DFT results

1. amorphous In-Ga-Zn-O (In:Ga:Zn = 3:1:2), In atom (bonded to 6 O; 3.40 Å from the defect) at an O vacancy (charge 0; the missing O was bonded to 2 In and 1 Ga; nearest metals In at 1.5 Å, In at 1.6 Å, Ga at 2.9 Å, Ga at 3.1 Å and In at 3.4 Å): r2SCAN meta-GGA (remark: such values missed their lab check, which had only other elements; a learned potential made the glass; it may ionize in a larger cell; includes a lasting rearrangement of the glass) quadrupole coupling C_Q of ¹¹⁵In 228 MHz, field-gradient asymmetry η 0.23
2. amorphous In-Ga-Zn oxide (In:Ga:Zn = 4:1:1), In atom (bonded to 6 O; 3.60 Å from the defect) at interstitial H (charge -1; as H on metal; nearest metals In at 1.7 Å, In at 2.1 Å, In at 3.1 Å, Ga at 3.2 Å and Ga at 3.4 Å): LAK on r²SCAN geometries (remark: such values missed their lab check, which had only other elements; a learned potential made the glass; usually not the lowest form at this charge) quadrupole coupling C_Q of ¹¹⁵In -139 MHz
3. amorphous In2O3, In atom (bonded to 5 O at 2.06 to 2.18 Å), defect-free, quenched sample 1: r²SCAN with semicore states (remark: such values missed their lab check, which had only other elements; a learned potential made the glass) quadrupole coupling C_Q of ¹¹⁵In 212 MHz
4. low-density a-InGaZnO4 (ρ = 5.24 g/cm³), In atom (neighbours O at 2.06, 2.13, 2.28, 2.32 and 2.48 Å; H at 1.80 Å; nearest metal Ga at 3.01 Å; 1.8 Å from the defect) at interstitial H (charge -1; as H on metal; nearest metals In at 1.8 Å, Zn at 2.7 Å, Zn at 2.7 Å, Ga at 2.9 Å and Ga at 3.3 Å): HSE06 on r²SCAN geometries (remark: such values missed their lab check, which had only other elements; a learned potential made the glass; usually not the lowest form at this charge) quadrupole coupling C_Q of ¹¹⁵In -252 MHz, field-gradient asymmetry η 0.74
5. amorphous In-Ga-Zn oxide (In:Ga:Zn = 2:2:1), In atom (bonded to 6 O at 2.06 to 2.45 Å) (the lower in coupling of 2 such), defect-free, quenched sample 6: r2SCAN meta-GGA (remark: such values missed their lab check, which had only other elements; a learned potential made the glass) quadrupole coupling C_Q of ¹¹⁵In -197 MHz, field-gradient asymmetry η 0.75
6. non-crystalline In-Ga oxide of metal composition In:Ga = 2:1, In atom (bonded to 5 O; 3.15 Å from the defect) at an O vacancy holding two H (charge +2; as one H on metal and a hydroxyl; the missing O was bonded to 3 In and 1 Ga; nearest metals In at 2.1 Å, Ga at 2.1 Å, In at 2.4 Å, In at 2.6 Å and In at 3.3 Å): r2SCAN meta-GGA (remark: such values missed their lab check, which had only other elements; a learned potential made the glass) quadrupole coupling C_Q of ¹¹⁵In 234 MHz, field-gradient asymmetry η 0.18
7. non-crystalline In-Zn oxide of metal composition In:Zn = 1:3, In atom (bonded to 5 O; 2.90 Å from the defect) at interstitial H (charge -1; as H on metal; nearest metals Zn at 1.7 Å, Zn at 1.7 Å, Zn at 2.9 Å, In at 2.9 Å and Zn at 3.1 Å): r2SCAN meta-GGA (remark: such values missed their lab check, which had only other elements; a learned potential made the glass; usually not the lowest form at this charge) quadrupole coupling C_Q of ¹¹⁵In 302 MHz, field-gradient asymmetry η 0.76
8. amorphous In-Zn oxide (In:Zn = 5:1), In atom (bonded to 5 O; 2.43 Å from the defect) at an O vacancy holding one H (charge -1; as H on metal; the missing O was bonded to 3 In; nearest metals In at 1.9 Å, In at 2.0 Å, In at 2.4 Å, In at 2.7 Å and Zn at 4.0 Å): LAK on r²SCAN geometries (remark: such values missed their lab check, which had only other elements; a learned potential made the glass; the structure isn't a minimum in HSE06; it may ionize in a larger cell; metals trap two of the electrons, and in HSE06 such forms are almost never as stable as charge +1) quadrupole coupling C_Q of ¹¹⁵In 255 MHz